DFT results

Calculations on interstitial C at the (211) twin boundary in θ-CuAl2 (A = 0.74 nm² per solute) with PBEsol (remark: not checked against measurements) yield a Rice-Wang change in the work of separation per solute atom (negative if embrittling) (solute left where the cleavage finds it) of -0.02 eV. With r²SCAN, we obtain for Ti at the coincidence interface of Rh(111) with β-Si3N4(0001) (one solute atom per 1.56 nm², matched at 25:3 surface cells, rotated by 30°, Si3N4 strained by 2% and 2%) (remark: this method missed its lab check; an idealized interface, with no sites tried inside the Si3N4; the host has moments that may be an artifact) a Rice-Wang change in the work of separation per solute atom (negative if embrittling) (solute on the Rh fracture surface) of 0.06 eV and a change in the work of separation per area (solute on the Rh fracture surface) of 0.01 J/m². Calculations on the O atom at the Σ3 twist boundary on the (110) plane of bcc Mo (A = 0.84 nm² per solute) with RPBE (remark: only its sign in r2SCAN was checked against measurements) yield a Rice-Wang change in the work of separation per solute atom (negative if embrittling) (solute at its most stable site on either fracture surface) of -2.76 eV. With RPBE, we obtain for Ru segregated at the Σ5 (210)[001] symmetric tilt grain boundary in fcc Cu (A = 0.86 nm² per solute) (remark: only its sign in r2SCAN was checked against measurements) a Rice-Wang change in the work of separation per solute atom (negative if embrittling) (solute left where the cleavage finds it) of 0.97 eV. With PBEsol, we obtain for W at the coincidence interface of Ru(0001) with Ti-terminated TiN(111) (one solute atom per 1.01 nm², matched at 16:13 surface cells, rotated by 13.9°, TiN strained by 0.3% and 0.3%) (remark: the same calculation in r2SCAN missed its lab check; an idealized interface, with no sites tried inside the TiN; the conductor would break within itself first) a Rice-Wang change in the work of separation per solute atom (negative if embrittling) (solute on the TiN fracture surface) of 3.31 eV. With r²SCAN, we obtain for aluminum at the coincidence interface of copper (111) with silicon-terminated 3C-SiC(111) (0.72 nm² of interface per solute atom, surface cell ratio 13:9, relative rotation 13.9°, residual SiC strain -1.4% / -1.4%) (remark: this method missed its lab check; an idealized interface, with no sites tried inside the SiC; the conductor would break within itself first; includes a transfer of charge that parted faces wouldn't have) a Rice-Wang change in the work of separation per solute atom (negative if embrittling) (solute on the SiC fracture surface) of -0.50 eV and a change in the work of separation per area (solute on the SiC fracture surface) of -0.11 J/m². Calculations on N at the coincidence interface of Mo(110) with Ta-terminated WC-type TaN(0001) (one solute atom per 1.05 nm², matched at 15:14 surface cells, rotated by 0.4°, TaN strained by 1.4% and -0.7%) with RPBE (remark: the same calculation in r2SCAN missed its lab check; an idealized interface, with no sites tried inside the TaN) yield a Rice-Wang change in the work of separation per solute atom (negative if embrittling) (solute on the Mo fracture surface) of -0.35 eV. With r²SCAN, we obtain for molybdenum impurity at the (202̄1)[12̄10] symmetric tilt boundary in hexagonal close-packed ruthenium (A = 0.72 nm² per solute) (remark: only its sign was checked against measurements; the host has moments that may be an artifact) a Rice-Wang change in the work of separation per solute atom (negative if embrittling) (solute at its most stable site on either fracture surface) of -0.18 eV and a change in the work of separation per area (solute at its most stable site on either fracture surface) of -0.04 J/m². Calculations on fcc Ir Σ7 (321)[1̄11] symmetrical tilt boundary containing Mn (A = 0.83 nm² per solute) with PBEsol (remark: only its sign in r2SCAN was checked against measurements) yield a Rice-Wang change in the work of separation per solute atom (negative if embrittling) (solute at its most stable site on either fracture surface) of -0.59 eV. Calculations on Te segregated at the Σ5 (210)[001] symmetric tilt grain boundary in fcc Ag (A = 0.75 nm² per solute) with r²SCAN (remark: only its sign was checked against measurements) yield a Rice-Wang change in the work of separation per solute atom (negative if embrittling) (solute left where the cleavage finds it) of -0.71 eV and a change in the work of separation per area (solute left where the cleavage finds it) of -0.15 J/m². With RPBE, we obtain for Si substituting for Ir at the Σ5 (310)[001] symmetric tilt grain boundary in IrAl with the CsCl structure (A = 0.85 nm² per solute) (remark: not checked against measurements) a Rice-Wang change in the work of separation per solute atom (negative if embrittling) (solute left where the cleavage finds it) of 0.13 eV. Calculations on Cu substituting for Ru at the coincidence interface of RuAl(110) with N-terminated TiN(111) (1.64 nm² of interface per solute atom, surface cell ratio 13:21, relative rotation 11.3°, residual TiN strain 1.7% / -1.2%) with PBEsol (remark: the same calculation in r2SCAN missed its lab check; an idealized interface, with no sites tried inside the TiN) yield a Rice-Wang change in the work of separation per solute atom (negative if embrittling) (solute on the RuAl fracture surface) of -0.14 eV. With PBEsol, we obtain for interstitial C at the Σ5 (210)[001] symmetric tilt grain boundary in L12 Al3Sc (one solute atom per 1.12 nm²) (remark: not checked against measurements) a Rice-Wang change in the work of separation per solute atom (negative if embrittling) (solute at its most stable site on either fracture surface) of -0.51 eV. With PBEsol, we obtain for Co substituting for Al at the Σ5 (310)[001] symmetric tilt grain boundary in RuAl with the CsCl structure (A = 0.84 nm² per solute) (remark: not checked against measurements; the host has moments that may be an artifact) a Rice-Wang change in the work of separation per solute atom (negative if embrittling) (solute at its most stable site on either fracture surface) of 0.45 eV. With RPBE, we obtain for Mg at the Cu(111)/α-quartz SiO₂(0001) coincidence interface with O-terminated SiO₂ (0.66 nm² of interface per solute atom, surface cell ratio 4:1, relative rotation 0°, residual SiO₂ strain 2.8% / 2.8%) (remark: the same calculation in r2SCAN missed its lab check; an idealized interface, with no sites tried inside the SiO2; the conductor would break within itself first; the bare oxygen-rich face may have a lower form) a Rice-Wang change in the work of separation per solute atom (negative if embrittling) (solute on the Cu fracture surface) of 2.04 eV. With PBEsol, we obtain for interstitial C at the coincidence interface of C54 TiSi2(001) with Ta-terminated WC-type TaN(0001) (one solute atom per 1.38 nm², matched at 7:19 surface cells, rotated by 4.2°, TaN strained by -1.2% and -1.8%, with a the shortest axis and c the longest) (remark: the same calculation in r2SCAN missed its lab check; an idealized interface, with no sites tried inside the TaN; the conductor would break within itself first) a Rice-Wang change in the work of separation per solute atom (negative if embrittling) (solute on the TiSi2 fracture surface) of -0.09 eV.